| crystal | symmetry | system | method | remark | result |
|---|---|---|---|---|---|
| monoclinic SrGe$_{2}$I$_{6}$ | C2/m | under biaxial strain of -1% in the (001) plane | mBEEF | doubtful | hole mass (harmonic mean over directions) 1.152 m_e |
| monoclinic Cs$_{2}$NiRhS$_{4}$ | P2/c | -1% [010] uniaxial strain | DFT-r2SCAN | - | net moment 0.12 μB per atom |
| cubic FeSi | Pm$\bar{3}$m | -1.5% [001] uniaxial strain | DFT-r2SCAN | - | density of states within about 0.2 eV of the Fermi level 0.258 states/eV per atom; energy relative to the unstrained cell 3.336 meV/atom; uniaxial stress, positive in tension -7.078 GPa |
| rhombohedral MnRu$_{2}$Zn | R$\bar{3}$m | - | MACE-MPA-0 (machine-learned potential) | - | volume 13.5 Å³ per atom |
| CsCl-type MnRh | - | - | PET-OMat-S (machine-learned potential) | - | bulk modulus 145 GPa |
| PtCu5Al4 | P3m1 | -3.6% biaxial strain in the (0001) plane | r2SCAN+D3(BJ)-ATM+SOC | doubtful | density of states within about 0.2 eV of the Fermi level 0.297 states/eV per atom |
| hexagonal CdAl$_{2}$B$_{6}$ | P6/mmm | - | SG4 | - | bulk modulus 186 GPa |
| orthorhombic MgCd$_{2}$Y$_{3}$Au$_{2}$Ag | Amm2 | Amm2 atomic arrangement with 67% mixed pairs | HISS | - | density of states within about 0.4 eV of the Fermi level 0.532 states/eV per atom |